Simulation summary

Task: estimate the r²SCAN result for MnFe2Pt3Ni6 in Pmm2.
Answer: magnetization M 1.31 μB per atom

Task: estimate the GGA-PBE result for FeCoMnNi in No. 47 (+2% uniaxial strain along [100]).
Answer: magnetization M 1.08 μB per atom
Experiment gives unstrained FeCoMnNi (fcc, Fm-3m) a saturation moment per atom of 0.19 μB (as-cast, not at 0 K).

Q: What does HSE give for LiErSe₂ in No. 166?
A: The magnetization M is 0.75 μB per atom.

Q: What does GGA-PBE give for TaVO₄ in No. 65?
A: The magnetization M is 0.33 μB per atom.

Task: estimate the GGA-PBEsol result for Mn₂Co₄GaSn in No. 166.
Answer: magnetization M 1.14 μB per atom

Task: estimate the GGA-PBEsol result for TaTiO₄ in No. 47.
Answer: magnetization M 0.05 μB per atom

Task: estimate the GGA-PBEsol result for Al₂Mn in No. 225.
Answer: magnetization M 0.90 μB per atom

Task: estimate the revPBE result for La₃FeAl₂O₉ in No. 123 (remark: doubtful: the k-mesh, or the interpolation on it, may be too coarse).
Answer: magnetization M 0.17 μB per atom

Task: estimate the GGA-PBEsol result for a two-dimensional (2D) nanosheet of copper(II) fluoride (CuF₂).
Answer: magnetization M 0.00 μB per atom

Q: What does PW91 give for Fe₂RuPd₂Ni₃ in No. 25 (+1.5% biaxial strain in the (010) plane)?
A: The magnetization M is 1.23 μB per atom.

Task: estimate the r²SCAN+rVV10 result for AuCrS₂ in No. 164 (on the lattice of AuCrSe2).
Answer: magnetization M 0.75 μB per atom

Task: estimate the GGA-PBE result for MnFeNi6 in P4/mmm.
Answer: magnetization M 1.21 μB per atom

Task: estimate the r²SCAN result for Mo₂CoNiSi₂ in No. 166.
Answer: magnetization M 0.42 μB per atom

Q: What does r²SCAN give for Ba₂Cr₂SiO₇ in No. 4?
A: The magnetization M is 0.50 μB per atom.

Task: estimate the PBE+D3(BJ) result for TiReS₂Se₂ in No. 187 (-2.25% biaxial strain in the (0001) plane, other dimensions held) (remark: doubtful).
Answer: magnetization M 0.04 μB per atom

Q: What does GGA-PBE give for a two-dimensional (2D) nanosheet of GeCrTe₃ (+1% biaxial strain in its plane)?
A: The magnetization M is 0.60 μB per atom.

Task: estimate the GGA-PBEsol result for PdCo₂Ni in No. 11 (+2% biaxial strain in the (100) plane).
Answer: magnetization M 1.09 μB per atom

Task: estimate the GGA-PBEsol result for Na₂Mn₂PAs in No. 99 (spins alternating (110) planes).
Answer: magnetization M 0.00 μB per atom

Q: What does r²SCAN give for CaMnAsBi in No. 119 (on the lattice of BaMnAsBi)?
A: The magnetization M is 0.00 μB per atom.

Q: What does GGA-PBEsol give for FeNiB in No. 46?
A: The magnetization M is 0.69 μB per atom.

Task: estimate the LAK result for CoCuHg₂ in No. 123.
Answer: magnetization M 0.44 μB per atom

Task: estimate the r²SCAN result for Li₄Mn₃GaO₈ in No. 5.
Answer: magnetization M 0.25 μB per atom

Q: What does GGA-PBEsol give for VSnS₂Se₂ in No. 156 (+2% biaxial strain in the (0001) plane)?
A: The magnetization M is 0.17 μB per atom.

Task: estimate the r²SCAN result for VSi₃C₄ in No. 156 (on the lattice of NbSi3C4).
Answer: magnetization M 0.12 μB per atom